Calculated properties

The complex formed by N at an interstitial site and N at the C position (N(i)–N(C)) in 4H-SiC (#186) (4H polytype, charge +1, spin 1/2, on the quasi-cubic site of C, about Cs symmetry, nucleus: C with 4 Si at 1.86 to 1.89 Å, 2.83 Å from the atom with the most spin, mean of 2 alike) was studied in HSE, where its smallest-magnitude principal component of the carbon-13 HFC tensor equals 11.8 MHz, its ¹³C hyperfine principal value A2 (intermediate in magnitude) equals 12.0 MHz, its A(¹³C) principal value (largest in magnitude) equals 20.0 MHz and its core-polarization contribution to the ¹³C isotropic hyperfine coupling constant equals -2.30 MHz.
Within HSE, C at an interstitial site (C(i)) in wurtzite AlN (#186) (charge +1, spin 1/2, about Cs symmetry, nucleus: C with 1 N at 1.24 Å and 2 Al at 1.95 to 1.96 Å, part of the defect, 1.24 Å from the atom with the most spin) is found to have a smallest-magnitude principal component of the carbon-13 HFC tensor of -48.6 MHz, a ¹³C hyperfine principal value A2 (intermediate in magnitude) of 50.0 MHz, an A(¹³C) principal value (largest in magnitude) of -54.9 MHz and a core-polarization contribution to the ¹³C isotropic hyperfine coupling constant of -35.6 MHz.
The divacancy (V(C)–V(C)) in C (#227) (charge +1, spin 1/2, about Cs symmetry, nucleus: C with 3 C at 1.49 to 1.51 Å, 3.1 Å from the atom with the most spin) was studied in HSE (remark: may be spin-contaminated), where its smallest-magnitude principal component of the carbon-13 HFC tensor equals -40.7 MHz, its ¹³C hyperfine principal value A2 (intermediate in magnitude) equals -41.8 MHz, its A(¹³C) principal value (largest in magnitude) equals -114 MHz and its core-polarization contribution to the ¹³C isotropic hyperfine coupling constant equals 28.8 MHz.
The complex formed by an O interstitial and C at the Al position (O(i)–C(Al)) in α-Al2O3 (charge +2, spin 1/2, about C1 symmetry, nucleus: C with 4 O at 1.37 to 1.41 Å, part of the defect, 2.83 Å from the atom with the most spin) was studied in HSE, where its smallest-magnitude principal component of the carbon-13 HFC tensor equals -1.07 MHz, its ¹³C hyperfine principal value A2 (intermediate in magnitude) equals -3.46 MHz, its A(¹³C) principal value (largest in magnitude) equals -4.65 MHz and its core-polarization contribution to the ¹³C isotropic hyperfine coupling constant equals -0.22 MHz.
C at the O position (C(O)) in beta-Ga2O3 (charge +3, spin 1/2, on the O site with 3 Ga at a mean 1.91 Å, about C1 symmetry, nucleus: C with 2 O at 1.37 to 1.40 Å and 1 Ga at 2.01 Å, part of the defect and with the most spin) was studied in HSE (remark: this charge is never the stable one), where its smallest-magnitude principal component of the carbon-13 HFC tensor equals 55.4 MHz, its ¹³C hyperfine principal value A2 (intermediate in magnitude) equals 55.7 MHz, its A(¹³C) principal value (largest in magnitude) equals 263 MHz and its core-polarization contribution to the ¹³C isotropic hyperfine coupling constant equals -79.6 MHz.
Within HSE, the complex formed by Zn on a lattice site and C on a lattice site (Zn(Si)–C(Si)) in Si-I (charge 0, spin 1, about C3v symmetry, nucleus: C with 3 Si at 1.95 Å and 1 Zn at 2.08 Å, part of the defect, 4.04 Å from the atom with the most spin) is found to have a smallest-magnitude principal component of the carbon-13 HFC tensor of -3.06 MHz, a ¹³C hyperfine principal value A2 (intermediate in magnitude) of -3.06 MHz, an A(¹³C) principal value (largest in magnitude) of -5.31 MHz and a core-polarization contribution to the ¹³C isotropic hyperfine coupling constant of -0.77 MHz.